DFT results

LaPd₆In (space group P4/mmm, No. 123), neutral V_Pd defect (next to 4 La and 8 Pd), supercell size: 32 atoms by DFT-r2SCAN => average displacement of first-nearest-neighbor atoms away from the defect site -0.015 Å, maximum host-atom displacement 0.084 Å
Sc2PbZrO6 (space group R3), neutral O vacancy (site 1 of 2), 30-atom cell by DFT-HSE06 => average displacement of first-nearest-neighbor atoms away from the defect site 0.145 Å, maximum host-atom displacement 0.391 Å
CsNaPb₂Br₆ (space group R3, No. 146), neutral V_Br defect (site 2 of 2), supercell size: 30 atoms by DFT-r2SCAN => average displacement of first-nearest-neighbor atoms away from the defect site -0.085 Å, maximum host-atom displacement 0.600 Å
Nb₁₄WMn (space group P4/mmm, No. 123), neutral Mn_Nb defect (site 4 of 5), supercell size: 32 atoms by DFT-r2SCAN => average displacement of first-nearest-neighbor atoms away from the defect site -0.079 Å, maximum host-atom displacement 0.080 Å
TaPt₁₂Al₃ (space group P4/mmm, No. 123), neutral Pt_Al defect (site 2 of 2), supercell size: 32 atoms by DFT-r2SCAN => average displacement of first-nearest-neighbor atoms away from the defect site 0.027 Å, maximum host-atom displacement 0.049 Å
Ti₂WSi₂ (space group P4/mbm, No. 127), neutral V_Si defect, supercell size: 30 atoms by DFT-r2SCAN => average displacement of first-nearest-neighbor atoms away from the defect site -0.028 Å, maximum host-atom displacement 0.105 Å
Pd₅BiSe (space group P4/mmm, No. 123), neutral Pd_Bi defect, supercell size: 28 atoms by DFT-r2SCAN => average displacement of first-nearest-neighbor atoms away from the defect site -0.062 Å, maximum host-atom displacement 0.068 Å
Nb5Mo5Si6 (space group P1), neutral Si vacancy (site 4 of 5), 32-atom cell by DFT-r2SCAN => average displacement of first-nearest-neighbor atoms away from the defect site -0.020 Å, maximum host-atom displacement 0.163 Å
SmZn2Al2 (space group I4/mmm), neutral Al-on-Sm antisite, 25-atom cell by DFT-PBEsol (remark: not the ground state) => average displacement of first-nearest-neighbor atoms away from the defect site -0.008 Å, maximum host-atom displacement 0.090 Å
ordered Ta₂.₅Nb₀.₅Rh (space group P-4m2, No. 115), neutral V_Ta defect (site 1 of 2), supercell size: 32 atoms by DFT-r2SCAN => average displacement of first-nearest-neighbor atoms away from the defect site -0.025 Å, maximum host-atom displacement 0.205 Å
Zn₄SnGeO₈ (space group C2/m, No. 12), neutral V_O defect (next to 1 Sn and 3 Zn), supercell size: 28 atoms by DFT-HSE06 => average displacement of first-nearest-neighbor atoms away from the defect site -0.024 Å, maximum host-atom displacement 0.339 Å
Ti₄Mo (space group P-1, No. 2), neutral Ti_Mo defect, supercell size: 30 atoms by DFT-r2SCAN => average displacement of first-nearest-neighbor atoms away from the defect site 0.020 Å, maximum host-atom displacement 0.232 Å
Ca₂HfPt₇P₃ (space group I-4m2, No. 119), neutral V_Pt defect (site 1 of 4), supercell size: 26 atoms by DFT-r2SCAN => average displacement of first-nearest-neighbor atoms away from the defect site -0.009 Å, maximum host-atom displacement 0.100 Å
ordered Ga₀.₇₅Al₀.₂₅P (space group P-1, No. 2), neutral V_Ga defect (site 3 of 3), supercell size: 32 atoms by DFT-r2SCAN => average displacement of first-nearest-neighbor atoms away from the defect site 0.014 Å, maximum host-atom displacement 0.434 Å
TaNbP2 (space group C2), neutral P vacancy (site 3 of 4), 36-atom cell by DFT-r2SCAN => average displacement of first-nearest-neighbor atoms away from the defect site 0.017 Å, maximum host-atom displacement 0.050 Å
V4W5 (space group I4/mmm), neutral V-on-W antisite (14-fold site), 27-atom cell by DFT-r2SCAN => average displacement of first-nearest-neighbor atoms away from the defect site -0.013 Å, maximum host-atom displacement 0.020 Å
PbCd₅S₃Te₃ (space group Cm, No. 8), neutral V_Te defect (next to 2 Cd and 2 Pb), supercell size: 36 atoms by DFT-HSE06 => average displacement of first-nearest-neighbor atoms away from the defect site -0.635 Å, maximum host-atom displacement 1.137 Å
Sn₅TeSe₅ (space group P-1, No. 2), neutral Se_Sn defect (site 1 of 3), supercell size: 33 atoms by DFT-r2SCAN => average displacement of first-nearest-neighbor atoms away from the defect site 0.006 Å, maximum host-atom displacement 0.341 Å
alpha-cristobalite SiO2 (space group P41212), neutral Si vacancy, 24-atom cell by DFT-r2SCAN => average displacement of first-nearest-neighbor atoms away from the defect site -0.216 Å, maximum host-atom displacement 0.562 Å
Zn₂SnSiN₄ (space group I-4, No. 82), neutral Sn_Zn defect (site 1 of 2), supercell size: 40 atoms by DFT-r2SCAN => average displacement of first-nearest-neighbor atoms away from the defect site 0.141 Å, maximum host-atom displacement 0.146 Å
NbPt₆Ga (space group P4/mmm, No. 123), neutral V_Pt defect (next to 4 Ga and 8 Pt), supercell size: 32 atoms by DFT-r2SCAN => average displacement of first-nearest-neighbor atoms away from the defect site -0.057 Å, maximum host-atom displacement 0.115 Å
TiSi₂C₃ (space group P3m1, No. 156), neutral Si_C defect (next to 4 Si), supercell size: 54 atoms by DFT-r2SCAN => average displacement of first-nearest-neighbor atoms away from the defect site 0.291 Å, maximum host-atom displacement 0.369 Å
Fe₂CoNi (space group P-6m2, No. 187), neutral Fe_Co defect, supercell size: 36 atoms by DFT-PBEsol (remark: doubtful) => average displacement of first-nearest-neighbor atoms away from the defect site -0.003 Å, maximum host-atom displacement 0.015 Å
SrIrIn6 (space group Pmma), neutral Sr vacancy, 32-atom cell by DFT-r2SCAN => average displacement of first-nearest-neighbor atoms away from the defect site -0.070 Å, maximum host-atom displacement 0.116 Å